Simulation summary

r2SCAN+D4 predicts that YSbSe (space group P4/nmm, #129) has an energy above competing phases of -13 meV/atom.
r2SCAN+rVV10 predicts that BiGa2SrAs (space group C2/m, #12) (remark: with spin-orbit coupling) has an energy above competing phases of 77 meV/atom.
r2SCAN gives Ir5Ni5Ba6Rb4O30 (space group R-3m, #166) an energy above competing phases of 34 meV/atom, a cohesive energy of 4.79 eV/atom and a states at Fermi level of 0.26 per eV per atom.
r2SCAN+rVV10 gives AgSc2O6P (space group P21/c, #14) an energy above competing phases of 88 meV/atom and a cohesive energy of 6.08 eV/atom.
r2SCAN gives B28C3 (space group P1, #1) an energy above competing phases of 77 meV/atom and a cohesive energy of 6.33 eV/atom.
r2SCAN predicts that Pt8CrW3 (space group Pmmm, #47) has an energy above competing phases of 12 meV/atom and a states at Fermi level of 0.57 per eV per atom.
r2SCAN predicts that SnCoMgCaS4 (space group Pm, #6) has an energy above competing phases of 57 meV/atom and a cohesive energy of 4.18 eV/atom.
r2SCAN predicts that Ni5TiGe (space group I4/mmm, #139) has an energy above competing phases of 17 meV/atom.
r2SCAN gives Ga2Mo4Ti (space group Pmm2, #25) an energy above competing phases of 20 meV/atom, a cohesive energy of 4.96 eV/atom and a states at Fermi level of 0.45 per eV per atom.
r2SCAN gives Zn5Hg3Rh2Y2 (space group Pm, #6) an energy above competing phases of 49 meV/atom and a states at Fermi level of 0.04 per eV per atom.
r2SCAN gives Ga3Cu8Ti5 (space group Pm-3m, #221) an energy above competing phases of 66 meV/atom and a states at Fermi level of 0.48 per eV per atom.
r2SCAN+rVV10 gives Cs3RbPb2Sn2 (space group C2) an energy above competing phases of 23 meV/atom.
r2SCAN+rVV10 gives Rh3BiS6 (space group P21/c, #14) an energy above competing phases of 40 meV/atom.
r2SCAN predicts that WCu3 (space group P-1) has an energy above competing phases of 47 meV/atom and a cohesive energy of 4.87 eV/atom.
r2SCAN gives Al4Fe16Ge3O32 (space group P1, #1) an energy above competing phases of 48 meV/atom.
r2SCAN predicts that Mo9Si (space group P-1, #2) has an energy above competing phases of 73 meV/atom, a cohesive energy of 5.59 eV/atom and a states at Fermi level of 0.52 per eV per atom.